PBEsol+D3(BJ) predicts that cubic K8TeSe3 [Pm-3m] has an average volume per atom of 36.0 Å³/atom.
DFT-PBEsol predicts that Ti2TaC2N [P-3m1] (remark: without LO-TO splitting) has a highest optical phonon frequency at Γ of 671 1/cm.